DFT results

With hybrid DFT (HSE06), we obtain for beta-aluminum titanate a calculated energy gap of 4.8 eV.
With hybrid DFT (HSE06), we obtain for In2AgAsS2 (#119) a calculated energy gap of 0.8 eV.
With hybrid DFT (HSE06), we obtain for PbBa2O3 (#14) a calculated energy gap of 3.5 eV.
With DFT (r2SCAN), we obtain for GaNiF6 (#148) a calculated energy gap of 0.9 eV.
With hybrid DFT (HSE06), we obtain for Al5As3Se3 (Cm) a calculated energy gap of 2.2 eV.
Calculations on ordered CdSe0.75S0.25 (#215) with G0W0 with spin-orbit coupling yield a calculated energy gap of 1.7 eV.
Calculations on InGeTe3 (#148) with DD-RSH-CAM with spin-orbit coupling yield a calculated energy gap of 1.1 eV.
With G0W0 with spin-orbit coupling, we obtain for Ba4BiAsO (I4mm) a calculated energy gap of 1.1 eV.
With r²SCAN+rVV10, we obtain for Mg2Sn3O8 (P63mc) a calculated energy gap of 2.9 eV.
Calculations on ordered Hg0.25Cd0.75Te (#121) with hybrid DFT (HSE06) yield a calculated energy gap of 1.1 eV. Measurements on Hg0.25Cd0.75Te (alloy, F-43m) find an optical gap of 1.03 eV (film, electrodeposited, annealed at 300 C, optical absorption).
With DFT (r2SCAN), we obtain for Sn2Cu4Tb3Ge2 (#71) (remark: 4f levels left out) a calculated energy gap of 0.0 eV.
With HSEsol, we obtain for Ta18RhLi17O36 (#164) a calculated energy gap of 2.5 eV.
With hybrid DFT (HSE06), we obtain for IrAl8Cd15Ag8O32 (#82) a calculated energy gap of 0.0 eV.
With hybrid DFT (HSE06), we obtain for CdHg2Se2S (#36) a calculated energy gap of 0.6 eV.
Calculations on PdSr2O3 (#71) with hybrid DFT (HSE06) yield a calculated energy gap of 2.0 eV.
With hybrid DFT (HSE06), we obtain for CuCaBa (#63) a calculated energy gap of 0.0 eV.